DFT results

Ru6Ti5Sb(001) surface in No. 71, t_film = 6.5 Å / HSE06 / calculated VBM–CBM gap 0.00 eV
Zn2CuTa(110) surface in No. 123, t_film = 5.9 Å / PBEsol / surface energy 2.03 J m-2